First-principles data

With optB88-vdW, we obtain for YGaO3 [R32] (R32 order with 57% unlike pairs) (remark: doubtful: it includes the strain energy of another functional's geometry) a relative energy taking the R32 atomic ordering with 71% unlike-species pairs as zero of -0.594 meV per atom.